{"formula": "Ra2LuTaO6", "sg": "P-3m1", "xc": "PBE0", "V/N [Å3/atom]": 15.8}
{"formula": "RbTe2O6", "sg": "Fd-3m", "xc": "r²SCAN", "V/N [Å3/atom]": 15.6}
{"formula": "ordered K1.5Na0.5TeO3", "sg": "P-3", "xc": "a photodiode's simulation (drift-diffusion, with HSE06's gap and AMSET on r²SCAN's bands)", "photodiode 3 dB bandwidth [GHz]": 0.39, "bandwidth-efficiency product [GHz]": 0.39, "saturation photocurrent per unit area [A/cm²]": 19.2, "QE (λ = 248 nm) [%]": 100}
{"formula": "Y4SbTe3", "sg": "Pm-3m", "xc": "r²SCAN", "bulk resistivity at room temperature [uOhm cm]": 34.9}
{"formula": "TiP-type HfAs", "case": "(10-12) face", "xc": "r²SCAN", "work function Φ [eV]": 3.54}
{"formula": "RuPtAl2", "sg": "P21", "xc": "r²SCAN", "V/N [Å3/atom]": 14.2}
{"formula": "AgGeSbO5", "sg": "Pna21", "case": "(001) face", "xc": "r²SCAN", "remark": "may be polar", "specific surface energy [J/m^2]": 1.27}
{"formula": "Ti2B2C", "sg": "P63/mmc", "case": "(10-12) face", "xc": "GGA-PBEsol", "work function Φ [eV]": 3.83}
{"formula": "CsAgCuNbTe4", "sg": "Ama2", "xc": "HSE", "theoretical E_gap [eV]": 1.68}
{"formula": "PrNdW2N6", "sg": "P21/m", "xc": "r²SCANh, of the electrons alone, at long wavelengths", "birefringence δ": 0.144, "index of refraction": 2.498}
{"formula": "ReMnB4", "sg": "Pmmn", "case": "(111) face", "xc": "r²SCAN", "specific surface energy [J/m^2]": 3.16}
{"formula": "Zn3TeS2", "sg": "Cmc21", "xc": "r²SCAN+rVV10", "formation energy from the elements [eV/atom]": -0.79}
{"formula": "indium(III) selenide", "sg": "P63mc", "xc": "r²SCAN+rVV10", "theoretical E_gap [eV]": 0.49, "lab value": "In2Se3 (phase not stated): band gap 1.3 eV (indirect, bulk)"}
{"formula": "VWTc2", "sg": "Fm-3m", "case": "(311) surface", "xc": "r²SCAN", "specific surface energy [J/m^2]": 3.33}
{"formula": "Tl2Hg4AlCl9", "sg": "P1", "xc": "HSEsol", "formation energy from the elements [eV/atom]": -1.00}
{"formula": "zincblende beryllium selenide", "xc": "AFQMC on the volume (against r²SCAN+rVV10)", "ΔV/V (AFQMC − DFT) [%]": -0.6}